Computed values

We ran r2SCAN on BiEuRa2O6 [R-3, #148] (remark: One compound that might be among its lowest competing phases, Ra3Eu4O9 (structure by analogy, space group R3, with 16 atoms in its primitive cell), went uncalculated, so the energy above the hull may be too low) and found that its energy above hull is 0.0 meV/atom.